Formula & Symmetry & Functional & Result \\
\hline
La5Al2Se2 & Cmce & r²SCAN+rVV10 & EFG Vzz (Al) -0.71 ×10²¹ V/m²; quadrupole asymmetry parameter for aluminum 0.37; magnitude of e²qQ/h at the Al site 2.51 MHz; position of the highest-frequency peak in the aluminum NQR spectrum 0.733 MHz; EFG Vzz (Se) 2.67 ×10²¹ V/m²; quadrupole asymmetry parameter for selenium 0.83 \\
Ti2CrRu & P4/mmm & r2SCAN meta-GGA & EFG Vzz (Ti) -1.88 ×10²¹ V/m²; quadrupole asymmetry parameter for titanium 0.52; magnitude of e²qQ/h at the Ti site 11.2 MHz; position of the highest-frequency peak in the titanium NQR spectrum 2.34 MHz; EFG Vzz (Cr) -0.82 ×10²¹ V/m²; quadrupole asymmetry parameter for chromium 0.00 \\
Sc2HfAs3 & I4/mmm & r2SCAN meta-GGA & formation enthalpy -1.45 eV atom⁻¹ \\
C-type InP3O9 & - & r2SCAN meta-GGA & C46 4.6 GPa \\
Cr2VMoO6 & R3 & r²SCAN+U shifted to the HSE06 gap & static refractive index n(0) 2.35; ε_inf 5.53; refractive index at 589 nm 2.49; birefringence Δn at long wavelengths 0.014; birefringence Δn at 589 nm 0.008; energy at which direct absorption first reaches 1 per micrometre 2.37 eV \\
TiWMnFe & F-43m & r2SCAN meta-GGA & maximum spin moment within an atomic sphere 1.59 μ_B \\
Zn2Ga6Al & R3 & r2SCAN meta-GGA & smallest zinc–zinc separation d_min 2.52 angstrom; dNN(Zn–Al) 2.54 angstrom; dNN(Zn–Ga) 2.61 angstrom \\
BaAgGa2Sn & Imm2 & r2SCAN meta-GGA & DOS(EF) (with SOC) 0.38 per eV per atom \\